formula & space group & case & method & remark & result \\
\hline
ScRuRhIn & No. 47 & - & r2SCAN meta-GGA & - & phonon energy below which half of the resistivity at 77 K lies 14 meV \\
Eu(SeO₃)Cl & No. 62 & - & r2SCAN meta-GGA & - & highest phonon frequency 869 cm-1; highest longitudinal phonon frequency at gamma 869 cm-1; mean phonon frequency 287 cm-1; Debye temperature of the mean phonon frequency 551 K; widest phonon gap 130 cm-1; zero point energy 53.5 meV/atom \\
Ruddlesden-Popper distrontium stannate & No. 139 & - & r2SCAN meta-GGA & - & strongest infrared line 258 cm-1; strongest infrared line's intensity 1216 km/mol; total infrared intensity 4709 km/mol; highest polar longitudinal frequency 775 cm-1 \\
SrCaMgF6 & P-31c & electrons & r2SCAN + spin-orbit coupling & - & Seebeck coefficient at 600 K (doping 1e+18 per cm³) -507 μV/K; Seebeck coefficient at 600 K (doping 1e+19 per cm³) -311 μV/K; Seebeck coefficient at 600 K (doping 1e+20 per cm³) -135 μV/K \\
Hf₂FePtBi₂ & No. 122 & at 600 K & r2SCAN meta-GGA & - & median free path (heat carriers) 26 nm; median speed (heat carriers) 2.0 km/s; median lifetime (heat carriers) 12 ps \\
barium metatantalate & No. 162 & at 300 K & r2SCAN meta-GGA & - & lattice thermal conductivity 3.3 W/(m K); isotopically pure lattice thermal conductivity 3.3 W/(m K); lattice thermal conductivity in 100 nm grains 2.7 W/(m K); lattice thermal diffusivity 1.6 mm²/s; isochoric heat capacity 2.02 MJ/(m³ K); heat capacity weighted anharmonic linewidth percent of frequency 2.9 \\
CuBC4N4 & P-43m & holes & HSE06 + spin-orbit coupling & The holes are so heavy that they may hop rather than move in bands, which the calculation assumes & Seebeck coefficient at 300 K (doping 1e+18 per cm³) 806 μV/K; Seebeck coefficient at 300 K (doping 1e+19 per cm³) 607 μV/K; Seebeck coefficient at 300 K (doping 1e+20 per cm³) 409 μV/K; Seebeck coefficient at 300 K (doping 1e+21 per cm³) 214 μV/K \\
Sr₂Pd₄ZnSi₃ & No. 115 & - & r2SCAN meta-GGA & - & resistivity at 300 K 40.0 μΩ cm \\
NiSn(PO4)2 & P21/m & at 300 K & r2SCAN+U & - & lattice thermal conductivity (a) 7.8 W/(m K); lattice thermal conductivity (b) 8.0 W/(m K); lattice thermal conductivity (c) 6.3 W/(m K) \\
Ag2GeTeO6 & P-31c & at 600 K & r2SCAN meta-GGA & - & median free path (heat carriers) 1.5 nm; median speed (heat carriers) 2.4 km/s; median lifetime (heat carriers) 0.62 ps \\
NiGeF₆ & No. 148 & - & r2SCAN+U and HSE06 & - & highest polar longitudinal frequency 699 cm-1 \\
magnesium heptaboride & No. 74 & - & r2SCAN meta-GGA & - & band edge's slope at 300 K (valence edge at a fixed lattice) 0.24 meV/K; band edge's zero point shift (valence edge at a fixed lattice) 144 meV; band edge's shift at 300 K (valence edge at a fixed lattice) 187 meV \\
GaPO3Se & P1 & - & r2SCAN meta-GGA & signs depend on the cell's orientation & ions' part of the Pockels coefficient (r53) -0.23 pm/V; ions' part of the Pockels coefficient (r31) -0.44 pm/V; ions' part of the Pockels coefficient (r62) 0.58 pm/V; ions' part of the Pockels coefficient (r21) 0.28 pm/V; ions' part of the Pockels coefficient (r13) 1.02 pm/V; ions' part of the Pockels coefficient (r63) -0.58 pm/V \\
Ba₂Cu₂S₃ & No. 12 & - & r2SCAN and r2SCAN+rVV10 & - & electronic permittivity 6.09; ionic permittivity 4.86; refractive index 2.47; birefringence 0.380; reflectance below the gap 0.179; electronic polarisability 26.7 Å³ per formula unit \\
Nb₂MoSn & No. 131 & - & r2SCAN meta-GGA & - & phonon energy below which half of the resistivity at 77 K lies 19 meV \\
Rb2NaHoF6 & I4/m & - & r2SCAN meta-GGA & - & highest polar longitudinal frequency 468 cm-1 \\